Computed values

CsCl [No. 221], -1.5% biaxial strain parallel to (110) by LDA → E(ε) − E(0) 2.516 meV atom⁻¹, mean in-plane stress (negative in compression) -0.819 GPa